Computed values

[HSE06] 4H-SiC, nearest-neighbor B(C)–Ge(Si) pair, 4H polytype, charge +1, spin 1, on the hexagonal site of Si and the quasi-cubic site of C, about C1 symmetry, nucleus: Ge with 3 C at 1.94 to 1.96 Å and 1 B at 2.04 Å, part of the defect, 2.04 Å from the atom with the most spin (remark: the ground state is unsure; the isotropic part lacks core polarization): ⁷³Ge A-tensor principal component with the smallest absolute value = -2.98 MHz, germanium-73 hyperfine tensor eigenvalue with the middle absolute value = 10.9 MHz, largest-magnitude principal value of the ⁷³Ge hyperfine tensor = 11.0 MHz
[HSE06] diamond-cubic Ge (#227), H(i), at the measured lattice, charge 0, spin 1/2, about D3d symmetry, nucleus: Ge with 4 Ge at 2.44 to 2.45 Å, 7.66 Å from the atom with the most spin, mean of 6 alike (remark: this charge is never the stable one; probably depends on the cell's size; the isotropic part lacks core polarization): ⁷³Ge A-tensor principal component with the smallest absolute value = -7.91 MHz, germanium-73 hyperfine tensor eigenvalue with the middle absolute value = -7.94 MHz, largest-magnitude principal value of the ⁷³Ge hyperfine tensor = -8.30 MHz